Computed values

| Formula | Space group | Case | Functional | Remark | Result |
|---|---|---|---|---|---|
| the gas-phase reaction Ru(C6H6) + C6H5OH → RuH(OC6H5)(C6H6) | - | second reactant: a molecular model of a phenolic hydroxyl; surface modeled: an oxidised carbon mask, or a resist | ωB97X-D3(BJ) (ωB97X-V for some structures) | the new group bends back onto the metal, which a surface may not allow | ZPE contribution to the enthalpy of reaction 1.4 kJ/mol |
| gaseous Se(NEt2) | - | name: (diethylamido)selenium | ωB97M-V//ωB97X-D3(BJ) | not checked against measurements | EA_adiab 1.47 eV |
| aluminum phosphide | F4̄3m | fluorine interstitial at the P-core 30-degree Shockley partial, Burgers vector 1/6⟨112⟩, line along ⟨110⟩, glide plane (111), core structure: glide set, with its core atoms paired along the line, one defect per 15.5 Å of line | r2SCAN | not checked against measurements | ε(+1/-1) − E_VBM in the bulk 0.33 eV |
| NiSi | Pnma | free-standing 1.17 nm thick (010) film, 7 atomic layers, with 3.5 Cl atoms/nm² adsorbed in an ordered layer on the top face | RPBE on rescaled r²SCAN geometries | - | DOS(EF) normalised by the number of atoms in the conductor 0.330 states/(eV atom) |
| cation–anion codoped Pca2₁ Hf₀.₅Zr₀.₅O₂ (Y on 12.5% of cation sites, F on 6.25% of anion sites) | - | stress-free cell, one SQS of composition Hf₁₄Zr₁₄Y₄O₆₀F₄, uniform +P to -P reversal, polar ↔ spacer layers | r²SCAN+rVV10 | not checked against measurements | transition-state energy for polarization switching, relative to the initial polar state 75.8 meV per formula unit; E_reversed − E_initial (dopants fixed in place) 61.3 meV per formula unit; Ps = ΔP/2 along the c axis 47.6 μC cm⁻² |
| 4H-SiC:Tl (P63mc, [Tl] = 1.3×10²¹ cm⁻³, 2.78% of C sites) | - | periodic neutral impurity centers of 3m symmetry, hexagonal site with a first shell of 4 Si, pristine r2SCAN lattice vectors, non-SOC calculation | HSE06 on r²SCAN geometries | not checked against measurements; another form is close in energy, and other methods may prefer it | calculated band center of the minority-spin Tl p states within the gap relative to E_VBM 1.50 eV; calculated bottom of the minority-spin thallium p level in the gap above the valence band edge 1.36 eV; calculated upper edge of the minority-spin thallium p level in the band gap above the valence-band maximum 1.58 eV; percent occupancy of the minority-spin Tl p level in the forbidden gap 100 %; localisation on Tl of the minority-spin Tl p defect level in the gap 33 % |
| amorphous indium gallium zinc oxide with an atomic ratio of In:Ga:Zn = 2:1:1 | - | In atom (bonded to 6 O; 3.87 Å from the defect) at an O vacancy with one H 2.1 Å away (charge -1; as H on metal; the missing O was bonded to 2 In and 1 Ga; the metals nearest to the vacant site are Ga at 1.5 Å, In at 1.7 Å, In at 2.3 Å, Ga at 3.8 Å and In at 3.9 Å) | HSE06 on r²SCAN geometries | such values missed their lab check, which had only other elements; a learned potential made the glass; metals trap two of the electrons, and in HSE06 such forms are almost never as stable as charge +1 | ¹¹⁵In nuclear quadrupole coupling constant (C_Q) 146 MHz |
| AlSb (F-43m) with Si on 1.56% of the Sb sites (2.7×10²⁰ cm⁻³) | - | periodic array of neutral dopants, at the undoped r2SCAN+rVV10 lattice, no spin-orbit coupling | r2SCAN | the same calculation in HSE06 missed its lab check | hole optical effective mass 0.405 mₑ; ωp (unscreened) 0.954 eV |
| Si₂₂C₂₂O₃₃H₆₆ supercell representing low-k OSG (SiCOH) with one terminal methyl per Si | - | one NO molecule, at the minimum-energy site of one simulation cell, centre 2.72 Å from the closest atom of the guest-free glass, closest contact O···H = 2.57 Å | r²SCAN on r²SCAN+rVV10 geometries | not checked against measurements; the glass is a bond-switching model; the search can miss sites where the gas takes an electron or reacts | solution energy (relative to the free gas, negative if bound) -0.08 eV |
| adsorbate-free Mo(110) | - | O atom (bonded to 3 Mo of the surface; one of 2 alike) of reacted SO2 (split into 2 × O (on Mo) and S (on Mo)), θ = 0.89 nm⁻² | PBEsol ΔSCF on r²SCAN+rVV10 geometries | not checked against measurements; other products may be lower | BE(O 1s) + Φ(adsorbate-free surface) − BE(O 1s, O bonded to S in SO₂ gas) -4.73 eV |
| 4H-silicon carbide | - | point defect Sc_C, 4H, Sc displaced from the h C lattice site, +3 charge state, 2 unpaired electrons, looks like an interstitial adjacent to a vacancy | HSE06 | from a small supercell, whose images affect the defect strongly | d(Sc–C) for the 2 closest C neighboring Sc or its starting site 2.17 Å; longitudinal force constant between Sc and each of the 2 nearest C atoms neighboring it or its starting site 8.1 eV/Å²; shortest Sc–Si distance among the neighbors of Sc and of its initial site 2.31 Å; Sc–Si stretching force constant for the nearest Si among the neighbors of Sc and of its initial site 14.2 eV/Å²; Sc···C contact distance for the 3rd to 4th closest of the C atoms adjacent to Sc or to its site before relaxation 2.42 Å; Sc–C bond-stretching force constant (3rd to 4th closest C atoms among the neighbours of Sc and of its original site) 2.4 eV/Å² |
| face-centered cubic cobalt | - | point defect Ge_Co | RPBE | this method missed its lab check | elastic dipole P, with Pij = P δij (positive for expansion of the host) 2.6 eV |
| tantalum nitride | P6̄2m | V_Ta–P complex, lowest-energy Ta site, P coordinated by 3 N, vacancy formation energy included, P referenced to P2 gas and Ta to the pure element | r2SCAN | not checked against measurements | E_sol (no ZPE) 3.39 eV; solution energy E_sol including zero-point energy 3.44 eV |
| amorphous HfO2 with 6.7 OH per nm² | - | surface Hf atom (bonded to 6 O, and to N of the adsorbate; 3.2 Å below the adsorbate-free surface's top heavy atom) beside intact adsorbed MeNH2, coverage 0.84 per nm² | r²SCAN on r²SCAN+rVV10 geometries | one small patch, and a learned potential made the glass | ground-state partial charge on Hf from Bader analysis 2.62 e; Bader charge on Hf in the core-hole state, including the charge of the hole 2.76 e |
| adsorbed Mn 5-mer on O-modified Ru(0001) (2×2 adlayer, θ = 1/4, hcp threefold sites) | - | lowest-energy isomer identified, without surface reaction | r²SCAN+rVV10 | this method missed its lab check; a larger cell may hold a lower, longer shape; rests on an intact structure that is metastable against reacting with the surface; the slab's magnetism may be an artefact | per-atom dissociation energy of the supported cluster into isolated adatoms 0.20 eV; single-atom removal energy, referenced to an isolated adatom on the surface 0.14 eV; E_bind per atom, free-atom reference (positive = stable) 3.43 eV; E_3 + E_2 − EN (adsorbed clusters, N the total number of atoms) -0.03 eV |
| Sn at the Σ9 (221)[11̄0] symmetric tilt grain boundary in fcc Rh | - | solute coverage 1.15 atoms/nm² | RPBE | the same calculation in r2SCAN missed its lab check | min. E_seg, E(most stable segregation site) − E(most stable site in bulk Rh) -0.25 eV |